Computed values

SnCu4Be2GeS8 [C2] was studied in SCAN0 (remark: doubtful: it includes the strain energy of another functional's geometry), where its mixing enthalpy with respect to I-4 BeCu2GeS4 and I-4 BeCu2SnS4 equals 5.233 meV per atom.